Simulation summary

When the reaction Ge-Se + HF → Ge-F + H-Se of one molecule with one Ge-Se bond in a-GeSe (for one representative 2.4 Å Ge–Se bond, attacked Ge coordinated by 4 Se, leaving Se by 2 Ge, Ge–Se–Ge angle 98°) is calculated with PBE0-D3(BJ) on r²SCAN+rVV10 geometries (remark: the same calculation in r2SCAN+rVV10 missed its lab check on reaction energies; a learned potential made the glass), the ΔE_rxn (vs. free molecule + empty glass, negative = favourable) is 0.79 eV.
When atomic H on RuSi(110) (CsCl structure, Ru/Si termination) precovered with 14.4 F nm⁻² (surface cell area 0.97 nm²) is calculated with rev-vdW-DF2 (remark: the surface itself rearranges; the layer rearranges into a lower form than its reference; an adsorbed state may be short-lived; the layer has a lower arrangement that the search missed; the search may have missed a lower arrangement of the layer; may include a further rebuilding of the surface; the layer is metastable), the shortest interfacial H–Ru bond, adsorbate H to surface Ru is 1.70 angstrom.